Relaxed structures from a DFT study of these cases:
- MoCl5 adsorbed on a full inhibitor layer of benzaldehyde (bound by benzaldehyde → benzaldehyde*; 2.2 per nm²) on bare TiN(100)
- MoCl5 adsorbed on a full inhibitor layer of benzaldehyde (bound by benzaldehyde → benzaldehyde*; 2.2 per nm²), less one molecule per cell, on bare TiN(100)
- the reaction MoCl5 → MoCl4* + Cl* at a full inhibitor layer of benzaldehyde (bound by benzaldehyde → benzaldehyde*; 2.2 per nm²), less one molecule per cell, on bare TiN(100)

They can include metastable forms and reference structures, such as a clean host or a free molecule. Learned potentials proposed many of the starting structures, and made any amorphous part.

A slab (C28Cl5H24MoN80O4Ti80, net moment 2.3 μB), relaxed in r2SCAN+rVV10 with the first 80 atoms held:
222
Lattice="13.3585 0 0 0 13.3585 0 0 0 27.5" pbc="T T F"
N 0 0 6
N 6.679 0 6
Ti 4.676 0.668 6
Ti 11.355 0.668 6
N 2.672 1.336 6
N 9.351 1.336 6
Ti 0.668 2.004 6
Ti 7.347 2.004 6
N 5.343 2.672 6
N 12.023 2.672 6
Ti 3.34 3.34 6
Ti 10.019 3.34 6
N 1.336 4.008 6
N 8.015 4.008 6
Ti 6.011 4.676 6
Ti 12.691 4.676 6
N 4.008 5.343 6
N 10.687 5.343 6
Ti 2.004 6.011 6
Ti 8.683 6.011 6
N 0 6.679 6
N 6.679 6.679 6
Ti 4.676 7.347 6
Ti 11.355 7.347 6
N 2.672 8.015 6
N 9.351 8.015 6
Ti 0.668 8.683 6
Ti 7.347 8.683 6
N 5.343 9.351 6
N 12.023 9.351 6
Ti 3.34 10.019 6
Ti 10.019 10.019 6
N 1.336 10.687 6
N 8.015 10.687 6
Ti 6.011 11.355 6
Ti 12.691 11.355 6
N 4.008 12.023 6
N 10.687 12.023 6
Ti 2.004 12.691 6
Ti 8.683 12.691 6
Ti 0 0 8.112
Ti 6.679 0 8.112
N 4.676 0.668 8.112
N 11.355 0.668 8.112
Ti 2.672 1.336 8.112
Ti 9.351 1.336 8.112
N 0.668 2.004 8.112
N 7.347 2.004 8.112
Ti 5.343 2.672 8.112
Ti 12.023 2.672 8.112
N 3.34 3.34 8.112
N 10.019 3.34 8.112
Ti 1.336 4.008 8.112
Ti 8.015 4.008 8.112
N 6.011 4.676 8.112
N 12.691 4.676 8.112
Ti 4.008 5.343 8.112
Ti 10.687 5.343 8.112
N 2.004 6.011 8.112
N 8.683 6.011 8.112
Ti 0 6.679 8.112
Ti 6.679 6.679 8.112
N 4.676 7.347 8.112
N 11.355 7.347 8.112
Ti 2.672 8.015 8.112
Ti 9.351 8.015 8.112
N 0.668 8.683 8.112
N 7.347 8.683 8.112
Ti 5.343 9.351 8.112
Ti 12.023 9.351 8.112
N 3.34 10.019 8.112
N 10.019 10.019 8.112
Ti 1.336 10.687 8.112
Ti 8.015 10.687 8.112
N 6.011 11.355 8.112
N 12.691 11.355 8.112
Ti 4.008 12.023 8.112
Ti 10.687 12.023 8.112
N 2.004 12.691 8.112
N 8.683 12.691 8.112
Ti 4.666 0.648 10.244
Ti 11.341 0.654 10.236
N 2.679 1.337 10.24
N 9.356 1.333 10.243
Ti 0.685 2.005 10.202
Ti 7.366 2.005 10.207
N 5.341 2.663 10.242
N 12.019 2.667 10.239
Ti 3.332 3.353 10.218
Ti 10.004 3.36 10.214
Ti 5.999 4.677 10.232
Ti 12.678 4.684 10.226
Ti 2.02 5.984 10.21
Ti 8.695 5.999 10.233
N 6.678 6.681 10.248
N 13.352 6.679 10.246
Ti 4.662 7.329 10.22
Ti 11.316 7.339 10.238
N 2.667 8.017 10.239
Ti 0.659 8.683 10.229
Ti 7.365 8.7 10.247
N 5.347 9.345 10.243
N 12.019 9.347 10.246
Ti 3.364 10.045 10.215
N 1.334 10.687 10.241
Ti 6.012 11.357 10.235
Ti 12.671 11.363 10.234
Ti 2.018 12.687 10.225
Ti 8.697 12.665 10.246
N 0.004 0 10.252
N 6.686 0 10.26
N 1.327 4.008 10.253
N 8.006 4.013 10.263
N 4.008 5.338 10.271
N 10.686 5.343 10.275
N 9.344 8.018 10.263
Ti 10.023 10.027 10.251
N 8.016 10.686 10.268
N 4.014 12.024 10.267
N 10.689 12.02 10.271
Ti 5.357 2.668 12.243
Ti 12.038 2.664 12.234
N 3.346 3.317 12.246
N 10.025 3.31 12.233
Ti 6.645 6.681 12.237
Ti 13.343 6.69 12.23
Ti 2.667 8.013 12.229
Ti 1.344 10.679 12.234
Ti 0.016 0.018 12.284
Ti 6.689 0.018 12.3
Ti 2.663 1.339 12.296
Ti 9.342 1.339 12.304
N 0.665 2 12.257
N 7.344 2 12.258
N 8.661 6.034 12.267
N 1.986 6.052 12.262
N 4.648 7.326 12.334
N 7.327 8.678 12.346
Ti 5.336 9.343 12.28
Ti 12.047 9.36 12.267
N 3.33 10.004 12.289
N 10.03 10.01 12.328
N 6.016 11.361 12.318
N 12.727 11.351 12.347
N 2.004 12.68 12.314
N 8.694 12.697 12.328
N 4.679 0.677 12.384
N 11.365 0.691 12.352
Ti 1.309 3.984 12.361
Ti 7.997 3.984 12.396
N 5.995 4.681 12.385
N 12.683 4.682 12.381
N 11.359 7.331 12.365
Ti 9.333 7.999 12.381
N 0.675 8.679 12.379
Ti 8.024 10.687 12.385
Ti 10.706 12.033 12.444
Ti 3.985 5.316 12.521
Ti 10.694 5.307 12.523
Ti 4.027 12.04 12.453
O 3.46 4.996 14.347
O 10.3 4.9 14.357
H 11.219 9.483 14.375
O 3.885 11.818 14.381
O 10.91 12.071 14.404
H 5.743 10.139 14.474
C 9.009 4.609 14.583
C 2.172 4.673 14.574
C 9.179 2.086 14.777
H 10.26 2.121 14.834
C 2.52 2.205 14.796
H 3.591 2.351 14.828
C 8.458 3.338 14.808
C 1.685 3.381 14.824
H 1.515 5.511 14.828
Cl 9.257 7.843 14.836
H 6.709 7.855 14.793
C 5.12 9.316 14.82
H 2.653 0.087 14.934
C 1.981 0.937 14.891
C 8.51 0.878 14.91
H 8.387 5.462 14.86
Cl 8.009 10.893 14.859
C 0.585 0.741 14.968
C 7.107 0.816 15.007
H 9.078 13.317 14.973
C 0.287 3.156 15.093
C 7.044 3.248 15.067
C 5.69 8.075 15.129
C 3.261 10.903 15.068
H 0.194 13.102 15.144
C 13.134 1.878 15.169
C 6.409 2.029 15.173
H 6.491 4.165 15.243
H 12.195 7.347 15.157
C 11.963 9.473 15.172
H 6.624 13.225 15.219
H 12.995 4.008 15.27
C 3.815 9.622 15.277
H 12.089 1.742 15.427
H 5.364 1.999 15.458
H 2.302 11.161 15.531
C 11.483 11.875 15.512
C 12.445 8.273 15.666
C 4.972 7.112 15.824
C 12.146 10.668 15.892
C 3.093 8.618 15.96
H 5.435 6.172 16.088
C 3.661 7.39 16.222
H 2.093 8.844 16.306
H 11.449 12.684 16.251
Mo 7.802 9.029 16.575
H 3.099 6.638 16.763
C 13.136 8.246 16.874
C 12.86 10.628 17.105
H 0.118 7.302 17.282
C 13.348 9.43 17.586
Cl 7.718 6.977 17.69
Cl 9.615 9.846 17.74
H 12.978 11.539 17.682
Cl 6.213 10.176 17.814
H 0.514 9.402 18.534

A slab (C28Cl5H24MoN80O4Ti80, net moment 2.8 μB), relaxed in r2SCAN+rVV10 with the first 80 atoms held:
222
Lattice="13.3585 0 0 0 13.3585 0 0 0 27.5" pbc="T T F"
N 0 0 6
N 6.679 0 6
Ti 4.676 0.668 6
Ti 11.355 0.668 6
N 2.672 1.336 6
N 9.351 1.336 6
Ti 0.668 2.004 6
Ti 7.347 2.004 6
N 5.343 2.672 6
N 12.023 2.672 6
Ti 3.34 3.34 6
Ti 10.019 3.34 6
N 1.336 4.008 6
N 8.015 4.008 6
Ti 6.011 4.676 6
Ti 12.691 4.676 6
N 4.008 5.343 6
N 10.687 5.343 6
Ti 2.004 6.011 6
Ti 8.683 6.011 6
N 0 6.679 6
N 6.679 6.679 6
Ti 4.676 7.347 6
Ti 11.355 7.347 6
N 2.672 8.015 6
N 9.351 8.015 6
Ti 0.668 8.683 6
Ti 7.347 8.683 6
N 5.343 9.351 6
N 12.023 9.351 6
Ti 3.34 10.019 6
Ti 10.019 10.019 6
N 1.336 10.687 6
N 8.015 10.687 6
Ti 6.011 11.355 6
Ti 12.691 11.355 6
N 4.008 12.023 6
N 10.687 12.023 6
Ti 2.004 12.691 6
Ti 8.683 12.691 6
Ti 0 0 8.112
Ti 6.679 0 8.112
N 4.676 0.668 8.112
N 11.355 0.668 8.112
Ti 2.672 1.336 8.112
Ti 9.351 1.336 8.112
N 0.668 2.004 8.112
N 7.347 2.004 8.112
Ti 5.343 2.672 8.112
Ti 12.023 2.672 8.112
N 3.34 3.34 8.112
N 10.019 3.34 8.112
Ti 1.336 4.008 8.112
Ti 8.015 4.008 8.112
N 6.011 4.676 8.112
N 12.691 4.676 8.112
Ti 4.008 5.343 8.112
Ti 10.687 5.343 8.112
N 2.004 6.011 8.112
N 8.683 6.011 8.112
Ti 0 6.679 8.112
Ti 6.679 6.679 8.112
N 4.676 7.347 8.112
N 11.355 7.347 8.112
Ti 2.672 8.015 8.112
Ti 9.351 8.015 8.112
N 0.668 8.683 8.112
N 7.347 8.683 8.112
Ti 5.343 9.351 8.112
Ti 12.023 9.351 8.112
N 3.34 10.019 8.112
N 10.019 10.019 8.112
Ti 1.336 10.687 8.112
Ti 8.015 10.687 8.112
N 6.011 11.355 8.112
N 12.691 11.355 8.112
Ti 4.008 12.023 8.112
Ti 10.687 12.023 8.112
N 2.004 12.691 8.112
N 8.683 12.691 8.112
Ti 11.35 0.63 10.226
Ti 4.675 0.655 10.236
N 2.674 1.338 10.247
N 9.356 1.338 10.242
Ti 0.667 1.99 10.233
Ti 7.35 2.003 10.197
N 5.338 2.672 10.245
N 12.021 2.66 10.244
Ti 10.019 3.35 10.215
Ti 3.341 3.37 10.238
N 8.011 4.009 10.242
Ti 5.999 4.681 10.219
Ti 12.674 4.687 10.237
Ti 2.01 5.994 10.237
Ti 8.706 5.989 10.204
N 6.684 6.682 10.236
Ti 4.659 7.33 10.208
Ti 11.35 7.327 10.237
N 9.354 8.021 10.24
Ti 0.653 8.691 10.238
Ti 7.351 8.691 10.223
N 5.342 9.354 10.239
Ti 3.338 10.043 10.242
Ti 10.055 10.048 10.213
N 8.017 10.69 10.239
Ti 5.998 11.38 10.233
N 4.005 12.027 10.25
Ti 2.002 12.668 10.245
Ti 8.694 12.688 10.23
N 6.684 0.004 10.256
N 1.327 4.002 10.254
N 4.01 5.344 10.262
N 10.687 5.339 10.275
N 0 6.678 10.256
N 2.665 8.019 10.25
N 12.025 9.344 10.259
N 1.332 10.681 10.266
Ti 12.691 11.361 10.251
N 10.69 12.022 10.271
N 0.004 13.354 10.259
Ti 2.668 1.327 12.237
N 7.344 2.006 12.233
Ti 12.036 2.669 12.23
Ti 6.672 6.692 12.215
Ti 2.669 8.002 12.248
Ti 9.353 8.009 12.221
Ti 5.349 9.358 12.224
Ti 8.01 10.691 12.233
Ti 6.68 0.039 12.318
N 4.675 0.691 12.343
N 11.344 0.68 12.324
Ti 9.335 1.339 12.29
Ti 5.348 2.687 12.266
N 10.025 3.315 12.253
Ti 1.348 4.002 12.302
Ti 7.985 3.986 12.327
N 6.023 4.694 12.331
N 1.985 6.002 12.291
N 8.666 6.05 12.261
Ti 13.331 6.66 12.283
N 11.33 7.315 12.348
N 4.688 7.371 12.329
N 0.672 8.657 12.333
N 10.001 10.014 12.291
N 12.694 11.342 12.329
N 2.01 12.697 12.332
N 8.679 12.685 12.313
N 0.673 2.005 12.351
N 3.342 3.332 12.357
N 12.668 4.664 12.365
N 7.351 8.685 12.389
Ti 12.031 9.36 12.359
N 3.363 10.005 12.367
Ti 1.362 10.667 12.36
N 6.034 11.353 12.371
Ti 4.036 12.037 12.375
Ti 0.005 13.34 12.376
Ti 10.647 5.303 12.55
Ti 4.021 5.375 12.471
Ti 10.681 12.027 12.585
O 10.069 4.994 14.37
O 10.668 12.006 14.376
O 4.078 12.188 14.428
O 4.209 5.432 14.45
C 8.792 4.641 14.584
H 9.082 10.163 14.606
C 9.03 2.113 14.788
C 8.273 3.353 14.779
H 8.114 5.466 14.82
C 3.202 6.184 14.839
Cl 11.849 9.222 14.775
Cl 0.021 13.352 14.827
C 6.971 0.778 14.86
C 8.379 0.891 14.87
H 10.108 2.158 14.916
H 2.592 3.599 14.9
Cl 1.432 10.417 14.897
C 6.229 1.983 15.012
C 6.84 3.214 14.975
C 1.722 4.234 15.029
H 3.386 7.249 15.037
H 8.969 13.349 14.961
H 6.247 4.111 15.122
C 1.92 5.637 15.1
H 6.509 13.18 15.093
H 5.161 1.93 15.21
H 4.356 10.327 15.188
C 0.477 3.682 15.331
C 0.795 6.463 15.334
H 0.365 2.602 15.363
H 0.912 7.543 15.377
C 4.129 11.389 15.381
C 12.755 4.507 15.622
C 12.912 5.897 15.586
H 7.144 9.036 15.67
C 8.847 10.34 15.652
C 10.803 11.919 15.738
H 12.068 6.545 15.791
H 11.789 4.085 15.863
Mo 12.828 11.136 16.186
H 10.921 12.92 16.174
H 3.579 0.49 16.305
C 7.776 9.697 16.258
C 9.688 11.184 16.387
C 3.902 11.771 16.747
C 3.611 13.1 17.088
H 4.092 9.748 17.455
C 7.53 9.882 17.614
Cl 12.854 9.409 17.744
C 3.897 10.778 17.736
C 9.432 11.36 17.751
Cl 13.198 12.62 17.936
H 6.7 9.377 18.095
H 10.083 12.004 18.333
C 3.338 0.067 18.401
C 8.365 10.714 18.355
H 3.098 1.089 18.668
C 3.611 11.109 19.047
H 8.179 10.861 19.413
C 3.336 12.433 19.379
H 3.583 10.341 19.809
H 3.098 12.69 20.404

A slab (C28Cl5H24MoN80O4Ti80, net moment 2.3 μB), relaxed in r2SCAN+rVV10 with the first 80 atoms held:
222
Lattice="13.3585 0 0 0 13.3585 0 0 0 27.5" pbc="T T F"
N 0 0 6
N 6.679 0 6
Ti 4.676 0.668 6
Ti 11.355 0.668 6
N 2.672 1.336 6
N 9.351 1.336 6
Ti 0.668 2.004 6
Ti 7.347 2.004 6
N 5.343 2.672 6
N 12.023 2.672 6
Ti 3.34 3.34 6
Ti 10.019 3.34 6
N 1.336 4.008 6
N 8.015 4.008 6
Ti 6.011 4.676 6
Ti 12.691 4.676 6
N 4.008 5.343 6
N 10.687 5.343 6
Ti 2.004 6.011 6
Ti 8.683 6.011 6
N 0 6.679 6
N 6.679 6.679 6
Ti 4.676 7.347 6
Ti 11.355 7.347 6
N 2.672 8.015 6
N 9.351 8.015 6
Ti 0.668 8.683 6
Ti 7.347 8.683 6
N 5.343 9.351 6
N 12.023 9.351 6
Ti 3.34 10.019 6
Ti 10.019 10.019 6
N 1.336 10.687 6
N 8.015 10.687 6
Ti 6.011 11.355 6
Ti 12.691 11.355 6
N 4.008 12.023 6
N 10.687 12.023 6
Ti 2.004 12.691 6
Ti 8.683 12.691 6
Ti 0 0 8.112
Ti 6.679 0 8.112
N 4.676 0.668 8.112
N 11.355 0.668 8.112
Ti 2.672 1.336 8.112
Ti 9.351 1.336 8.112
N 0.668 2.004 8.112
N 7.347 2.004 8.112
Ti 5.343 2.672 8.112
Ti 12.023 2.672 8.112
N 3.34 3.34 8.112
N 10.019 3.34 8.112
Ti 1.336 4.008 8.112
Ti 8.015 4.008 8.112
N 6.011 4.676 8.112
N 12.691 4.676 8.112
Ti 4.008 5.343 8.112
Ti 10.687 5.343 8.112
N 2.004 6.011 8.112
N 8.683 6.011 8.112
Ti 0 6.679 8.112
Ti 6.679 6.679 8.112
N 4.676 7.347 8.112
N 11.355 7.347 8.112
Ti 2.672 8.015 8.112
Ti 9.351 8.015 8.112
N 0.668 8.683 8.112
N 7.347 8.683 8.112
Ti 5.343 9.351 8.112
Ti 12.023 9.351 8.112
N 3.34 10.019 8.112
N 10.019 10.019 8.112
Ti 1.336 10.687 8.112
Ti 8.015 10.687 8.112
N 6.011 11.355 8.112
N 12.691 11.355 8.112
Ti 4.008 12.023 8.112
Ti 10.687 12.023 8.112
N 2.004 12.691 8.112
N 8.683 12.691 8.112
N 0.005 0 10.248
Ti 4.662 0.644 10.244
Ti 11.337 0.647 10.236
N 2.679 1.336 10.243
N 9.358 1.331 10.242
Ti 0.692 2.012 10.204
Ti 7.371 2.002 10.213
N 5.344 2.666 10.244
N 12.02 2.663 10.239
Ti 3.329 3.357 10.216
Ti 10.004 3.357 10.214
Ti 6.008 4.696 10.237
Ti 12.681 4.683 10.234
Ti 2.014 5.991 10.226
Ti 8.678 5.996 10.243
N 13.351 6.679 10.247
Ti 4.664 7.319 10.222
Ti 11.319 7.344 10.24
N 2.666 8.018 10.25
Ti 0.653 8.694 10.21
Ti 7.369 8.676 10.237
N 5.345 9.345 10.242
Ti 3.342 10.044 10.224
Ti 10.03 10.029 10.242
N 1.333 10.689 10.237
Ti 12.683 11.342 10.214
Ti 6.008 11.366 10.229
Ti 2.022 12.677 10.237
Ti 8.699 12.665 10.238
N 6.687 0 10.256
N 1.33 4.012 10.262
N 8.008 4.009 10.27
N 4.008 5.338 10.272
N 10.684 5.342 10.272
N 6.676 6.683 10.262
N 9.347 8.013 10.258
N 12.013 9.347 10.272
N 8.015 10.68 10.258
N 4.013 12.021 10.272
N 10.693 12.018 10.27
Ti 5.36 2.668 12.235
Ti 12.042 2.664 12.233
N 3.351 3.309 12.242
N 10.031 3.305 12.228
Ti 13.332 6.695 12.245
Ti 5.344 9.359 12.229
N 12.727 11.366 12.232
Ti 0.013 0.023 12.264
Ti 6.682 0.011 12.282
Ti 2.667 1.336 12.3
Ti 9.346 1.325 12.306
N 0.663 1.999 12.267
N 7.349 1.992 12.264
N 8.663 6.03 12.279
N 1.985 6.054 12.285
N 4.631 7.343 12.309
Ti 2.652 8.014 12.268
N 0.663 8.68 12.261
N 7.334 8.686 12.305
N 3.351 10.008 12.324
N 9.991 10.01 12.295
Ti 1.34 10.671 12.293
N 6.019 11.353 12.302
N 2.002 12.685 12.342
N 8.707 12.677 12.334
N 4.685 0.677 12.377
N 11.366 0.668 12.374
Ti 1.327 3.99 12.387
Ti 8.001 3.985 12.415
N 5.998 4.674 12.374
N 12.684 4.678 12.38
Ti 6.637 6.701 12.362
N 11.351 7.327 12.352
Ti 9.342 7.988 12.352
Ti 12.047 9.357 12.418
Ti 8.02 10.68 12.368
Ti 4.005 5.313 12.516
Ti 10.696 5.29 12.521
Ti 4.009 12.02 12.486
Ti 10.735 12.034 12.509
O 3.636 4.932 14.362
O 10.381 4.873 14.365
O 11.182 11.813 14.38
O 4.128 11.897 14.407
C 2.347 4.611 14.56
C 9.086 4.592 14.582
C 11.44 10.517 14.604
C 2.478 2.077 14.802
H 3.561 2.076 14.838
C 9.29 2.082 14.774
H 10.368 2.138 14.807
C 1.791 3.349 14.823
C 8.545 3.318 14.807
H 8.454 5.442 14.838
H 1.7 5.455 14.788
Cl 6.26 7.1 14.804
Cl 9.452 7.776 14.822
H 10.575 9.907 14.839
C 12.696 9.918 14.8
C 0.63 10.567 14.758
Cl 7.824 10.685 14.818
H 0.68 11.645 14.825
C 8.653 0.861 14.913
C 1.798 9.83 14.892
H 2.732 10.371 14.936
C 7.25 0.785 15.017
C 1.772 0.889 14.964
C 1.796 8.427 15.005
H 2.322 13.316 15.01
H 9.239 13.308 14.989
C 0.375 0.873 15.1
C 7.134 3.217 15.067
C 0.379 3.302 15.105
C 12.722 8.501 15.064
C 6.527 1.982 15.175
C 13.074 2.108 15.25
H 6.569 4.127 15.245
C 0.543 7.8 15.172
H 2.718 7.886 15.203
H 6.792 13.178 15.203
H 13.2 4.232 15.256
H 11.784 7.999 15.264
H 13.19 13.318 15.313
H 5.474 1.942 15.437
H 4.493 9.474 15.432
H 0.488 6.755 15.461
H 12.036 2.12 15.558
C 4.604 12.2 15.571
H 4.631 13.258 15.846
Mo 7.713 8.611 16.304
C 4.998 9.865 16.307
C 5.098 11.259 16.499
H 5.255 7.92 17.203
C 5.496 8.975 17.265
Cl 7.856 6.662 17.625
Cl 9.374 9.725 17.55
C 5.79 11.727 17.653
H 5.881 12.797 17.808
C 6.265 9.456 18.333
C 6.393 10.855 18.515
H 6.652 8.769 19.072
H 6.975 11.226 19.348

A slab (C28H24N80O4Ti80, net moment 1.8 μB), relaxed in r2SCAN+rVV10 with the first 80 atoms held:
216
Lattice="13.3585 0 0 0 13.3585 0 0 0 25" pbc="T T F"
N 0 0 6
N 6.679 0 6
Ti 4.676 0.668 6
Ti 11.355 0.668 6
N 2.672 1.336 6
N 9.351 1.336 6
Ti 0.668 2.004 6
Ti 7.347 2.004 6
N 5.343 2.672 6
N 12.023 2.672 6
Ti 3.34 3.34 6
Ti 10.019 3.34 6
N 1.336 4.008 6
N 8.015 4.008 6
Ti 6.011 4.676 6
Ti 12.691 4.676 6
N 4.008 5.343 6
N 10.687 5.343 6
Ti 2.004 6.011 6
Ti 8.683 6.011 6
N 0 6.679 6
N 6.679 6.679 6
Ti 4.676 7.347 6
Ti 11.355 7.347 6
N 2.672 8.015 6
N 9.351 8.015 6
Ti 0.668 8.683 6
Ti 7.347 8.683 6
N 5.343 9.351 6
N 12.023 9.351 6
Ti 3.34 10.019 6
Ti 10.019 10.019 6
N 1.336 10.687 6
N 8.015 10.687 6
Ti 6.011 11.355 6
Ti 12.691 11.355 6
N 4.008 12.023 6
N 10.687 12.023 6
Ti 2.004 12.691 6
Ti 8.683 12.691 6
Ti 0 0 8.112
Ti 6.679 0 8.112
N 4.676 0.668 8.112
N 11.355 0.668 8.112
Ti 2.672 1.336 8.112
Ti 9.351 1.336 8.112
N 0.668 2.004 8.112
N 7.347 2.004 8.112
Ti 5.343 2.672 8.112
Ti 12.023 2.672 8.112
N 3.34 3.34 8.112
N 10.019 3.34 8.112
Ti 1.336 4.008 8.112
Ti 8.015 4.008 8.112
N 6.011 4.676 8.112
N 12.691 4.676 8.112
Ti 4.008 5.343 8.112
Ti 10.687 5.343 8.112
N 2.004 6.011 8.112
N 8.683 6.011 8.112
Ti 0 6.679 8.112
Ti 6.679 6.679 8.112
N 4.676 7.347 8.112
N 11.355 7.347 8.112
Ti 2.672 8.015 8.112
Ti 9.351 8.015 8.112
N 0.668 8.683 8.112
N 7.347 8.683 8.112
Ti 5.343 9.351 8.112
Ti 12.023 9.351 8.112
N 3.34 10.019 8.112
N 10.019 10.019 8.112
Ti 1.336 10.687 8.112
Ti 8.015 10.687 8.112
N 6.011 11.355 8.112
N 12.691 11.355 8.112
Ti 4.008 12.023 8.112
Ti 10.687 12.023 8.112
N 2.004 12.691 8.112
N 8.683 12.691 8.112
Ti 4.669 0.648 10.246
Ti 11.348 0.648 10.246
N 2.678 1.338 10.241
N 9.357 1.338 10.241
Ti 0.681 2.005 10.204
Ti 7.36 2.005 10.204
N 5.34 2.666 10.242
N 12.019 2.666 10.242
Ti 3.333 3.351 10.218
Ti 10.012 3.351 10.218
Ti 5.993 4.683 10.235
Ti 12.672 4.683 10.235
Ti 2.015 5.988 10.219
Ti 8.694 5.988 10.219
N 6.678 6.676 10.248
N 13.357 6.676 10.248
Ti 4.662 7.328 10.226
Ti 11.341 7.328 10.226
N 2.667 8.017 10.245
N 9.346 8.017 10.245
Ti 0.653 8.684 10.234
Ti 7.332 8.684 10.234
N 5.345 9.347 10.249
N 12.024 9.347 10.249
Ti 3.372 10.04 10.226
Ti 10.051 10.04 10.226
N 1.339 10.686 10.242
N 8.018 10.686 10.242
Ti 5.999 11.366 10.231
Ti 12.678 11.366 10.231
Ti 2.018 12.691 10.232
Ti 8.697 12.691 10.232
N 0.006 0.001 10.256
N 6.685 0.001 10.256
N 1.326 4.009 10.251
N 8.005 4.009 10.251
N 4.004 5.34 10.277
N 10.683 5.34 10.277
N 4.011 12.024 10.272
N 10.69 12.024 10.272
Ti 5.357 2.668 12.247
Ti 12.037 2.668 12.247
N 3.344 3.316 12.247
N 10.023 3.316 12.247
Ti 6.65 6.685 12.241
Ti 13.329 6.685 12.241
Ti 2.674 8.009 12.234
Ti 9.354 8.009 12.234
Ti 1.349 10.682 12.227
Ti 8.028 10.682 12.227
Ti 0.011 0.023 12.31
Ti 6.691 0.023 12.31
Ti 2.665 1.337 12.299
Ti 9.344 1.337 12.299
N 0.665 2.002 12.253
N 7.344 2.002 12.253
Ti 1.312 3.989 12.343
Ti 7.991 3.989 12.343
N 1.984 6.047 12.28
N 8.664 6.047 12.28
Ti 5.353 9.345 12.289
Ti 12.032 9.345 12.289
N 3.338 10.003 12.311
N 10.017 10.003 12.311
N 6.04 11.357 12.347
N 12.72 11.357 12.347
N 2.008 12.678 12.321
N 8.687 12.678 12.321
N 4.681 0.677 12.386
N 11.36 0.677 12.386
N 5.995 4.681 12.39
N 12.675 4.681 12.39
N 4.656 7.334 12.361
N 11.335 7.334 12.361
N 0.678 8.683 12.373
N 7.357 8.683 12.373
Ti 3.984 5.308 12.532
Ti 10.663 5.308 12.532
Ti 4.033 12.039 12.45
Ti 10.713 12.039 12.45
O 3.465 4.94 14.37
O 10.144 4.94 14.37
O 3.936 11.858 14.415
O 10.615 11.858 14.416
C 2.177 4.611 14.589
C 8.856 4.611 14.589
H 5.925 10.333 14.662
H 12.604 10.333 14.662
C 2.448 2.111 14.786
C 9.127 2.111 14.786
H 3.524 2.208 14.841
H 10.203 2.208 14.84
C 1.661 3.326 14.813
C 8.34 3.326 14.813
H 1.515 5.449 14.831
H 8.194 5.449 14.83
C 0.45 0.712 14.938
C 7.13 0.712 14.938
C 1.854 0.864 14.88
C 8.533 0.864 14.88
H 2.499 13.354 14.928
H 9.179 13.354 14.928
H 0.345 8.135 15.016
H 7.025 8.134 15.016
C 5.346 9.468 14.973
C 12.025 9.468 14.973
C 6.367 1.89 15.14
C 13.046 1.89 15.14
C 0.25 3.143 15.078
C 6.929 3.143 15.078
C 3.35 10.905 15.087
C 10.029 10.905 15.087
H 0.009 13.1 15.149
H 6.688 13.1 15.148
C 5.969 8.247 15.241
C 12.648 8.247 15.241
H 6.31 4.018 15.251
H 12.989 4.018 15.251
C 3.982 9.667 15.329
C 10.661 9.667 15.33
H 5.319 1.791 15.399
H 11.998 1.791 15.399
H 2.337 11.081 15.471
H 9.016 11.081 15.471
C 5.26 7.192 15.797
C 11.939 7.192 15.797
C 3.282 8.579 15.909
C 9.961 8.579 15.909
H 5.742 6.242 15.992
H 12.421 6.242 15.992
C 3.907 7.37 16.125
C 10.586 7.37 16.125
H 2.247 8.721 16.205
H 8.926 8.721 16.205
H 3.354 6.546 16.56
H 10.033 6.546 16.559
